Crystal & Symmetry & lab value & Method & Result \\
\hline
NaNbO$_{2}$F$_{2}$ & Pc & - & r2SCAN+rVV10 & D$_{calc}$ 3.96 g/cm^3; E$_{compound}$ − E$_{competing}$ phases 38 meV atom⁻¹; cohesive energy 5.64 eV/atom \\
ScTaS$_{4}$ & P2/c & - & r2SCAN+rVV10 & D$_{calc}$ 4.68 g/cm^3; cohesive energy 5.59 eV/atom \\
RbBa$_{3}$Ge$_{4}$ & Pmm2 & - & r2SCAN & D$_{calc}$ 4.87 g/cm^3; E$_{compound}$ − E$_{competing}$ phases 45 meV atom⁻¹; cohesive energy 3.36 eV/atom; DOS at E$_{F}$ 0.42 per eV per atom \\
PdZr$_{2}$Se$_{4}$ & Pm & - & r2SCAN & D$_{calc}$ 6.04 g/cm^3; E$_{compound}$ − E$_{competing}$ phases 46 meV atom⁻¹; cohesive energy 4.97 eV/atom \\
calcium titanium oxide & R3c & CaTiO3 (perovskite, Pnma): density 4.01 g/cm³ (specific gravity) & r2SCAN & D$_{calc}$ 3.98 g/cm^3; cohesive energy 6.50 eV/atom \\
YCoH$_{3}$ & Pm-3m & - & r2SCAN & D$_{calc}$ 5.87 g/cm^3; E$_{compound}$ − E$_{competing}$ phases 135 meV atom⁻¹; cohesive energy 3.61 eV/atom; DOS at E$_{F}$ 0.32 per eV per atom \\
ZrFeCo & Imma & - & r2SCAN & D$_{calc}$ 7.89 g/cm^3; E$_{compound}$ − E$_{competing}$ phases 47 meV atom⁻¹; cohesive energy 5.24 eV/atom; DOS at E$_{F}$ 0.73 per eV per atom \\
Tl$_{2}$Ni$_{3}$S$_{4}$ & Fmmm & - & r2SCAN & D$_{calc}$ 6.33 g/cm^3; E$_{compound}$ − E$_{competing}$ phases -15 meV atom⁻¹; cohesive energy 3.81 eV/atom \\
LiAg2IBr2 & I-4m2 & - & r2SCAN+rVV10 & D$_{calc}$ 4.81 g/cm^3; E$_{compound}$ − E$_{competing}$ phases 43 meV atom⁻¹; cohesive energy 2.83 eV/atom \\
Ir$_{2}$Be$_{2}$B & P4/nmm & - & r2SCAN & D$_{calc}$ 13.44 g/cm^3; cohesive energy 6.02 eV/atom; DOS at E$_{F}$ 0.383 per eV per atom \\
SrPtTl$_{2}$ & Cmcm & - & r2SCAN & D$_{calc}$ 11.14 g/cm^3; E$_{compound}$ − E$_{competing}$ phases -12 meV atom⁻¹; cohesive energy 3.45 eV/atom; DOS at E$_{F}$ 0.53 per eV per atom \\
PtTa$_{2}$Se$_{6}$ & C2/m & - & r2SCAN+D4 & D$_{calc}$ 8.41 g/cm^3; E$_{compound}$ − E$_{competing}$ phases -5 meV atom⁻¹; DOS at E$_{F}$ 0.15 per eV per atom \\
B33 HfPt & Cmcm & - & r2SCAN & D$_{calc}$ 16.63 g/cm^3; E$_{compound}$ − E$_{competing}$ phases -139 meV atom⁻¹; cohesive energy 7.24 eV/atom; DOS at E$_{F}$ 0.40 per eV per atom \\
LiAl$_{7}$ & Fm-3m & - & r2SCAN & D$_{calc}$ 2.54 g/cm^3; E$_{compound}$ − E$_{competing}$ phases 14 meV atom⁻¹; cohesive energy 3.37 eV/atom; DOS at E$_{F}$ 0.35 per eV per atom \\
Ca$_{3}$CuCd$_{5}$ & P-3m1 & - & PBEsol & D$_{calc}$ 6.00 g/cm^3; DOS at E$_{F}$ 0.51 per eV per atom \\
CaBiO2Cl & I4mm & - & r2SCAN & D$_{calc}$ 5.63 g/cm^3; cohesive energy 4.48 eV/atom \\